Computed values

PBE+D3(BJ) predicts that TaNbSe2Te2 in Cm has an avg. interlayer spacing of 6.572 Å.

PBE+D3(BJ) predicts that BiTaS$_4$ in Cm has an avg. interlayer spacing of 5.808 Å.

r²SCAN+D3(BJ) gives Sn2SSe3 in P21/m an avg. interlayer spacing of 6.190 Å.

PBE+D3(BJ) gives monoclinic InSe in C2/m an avg. interlayer spacing of 4.210 Å.

r²SCAN+D3(BJ) predicts that Mo$_2$S$_3$Se in Pm has an avg. interlayer spacing of 6.260 Å.

r²SCAN+D3(BJ) gives Hf$_2$TiS$_6$ in C2/m an avg. interlayer spacing of 5.813 Å.

PBE+D3(BJ) gives Sn$_2$ZnO$_3$ in P2$_1$/m an avg. interlayer spacing of 4.574 Å.

rev-vdW-DF2 gives SnGeSSe in Pm an avg. interlayer spacing of 5.555 Å.

PBE+D3(BJ) gives NbWS4 in Cm an avg. interlayer spacing of 5.884 Å.

PBE+D3(BJ) predicts that In$_6$Te$_3$Se$_2$S in Cm has an avg. interlayer spacing of 8.419 Å.

PBE+D3(BJ) gives BiSb$_3$S$_3$Te$_3$ in Cm an avg. interlayer spacing of 9.527 Å.

PBE+D3(BJ) predicts that Bi$_2$InSbTe$_6$ in Pm has an avg. interlayer spacing of 9.982 Å.

PBE+D3(BJ) gives In2Ga2S3Te in Cm an avg. interlayer spacing of 8.345 Å.

PBE+D3(BJ) gives Bi$_2$Sb$_2$Se$_3$S$_3$ in Cm an avg. interlayer spacing of 9.259 Å.

PBE+D3(BJ) gives CaCdI$_4$ in P2/m an avg. interlayer spacing of 6.901 Å.

r²SCAN+D3(BJ) predicts that BiSb$_3$Se$_6$ in Cm has an avg. interlayer spacing of 9.689 Å.

PBE+D3(BJ) predicts that SnGeSe$_4$ in C2/m has an avg. interlayer spacing of 5.962 Å.

rev-vdW-DF2 gives Pb$_3$SnO$_4$ in Pm an avg. interlayer spacing of 5.890 Å.

r²SCAN+D3(BJ) gives a two-dimensional crystal of MgAl$_2$H$_8$ in P-3m1 (2 layers) (remark: doubtful) an avg. interlayer spacing of 5.771 Å.

PBE+D3(BJ) gives Hf$_2$Se$_3$S in Cm an avg. interlayer spacing of 6.010 Å.

PBE+D3(BJ) predicts that MoReS$_2$Te$_2$ in Cm has an avg. interlayer spacing of 6.600 Å.

rev-vdW-DF2 gives CoNiBr4 in C2/m an avg. interlayer spacing of 6.083 Å.

rev-vdW-DF2 gives a sheet of C in R-3m (2 layers) (remark: doubtful: the cells may differ in a second way, such as a distortion that only some of them made, so their differences needn't come from the stated change) an avg. interlayer spacing of 3.488 Å.

PBE+D3(BJ) predicts that Bi3SbTe6 in Pm has an avg. interlayer spacing of 10.09 Å.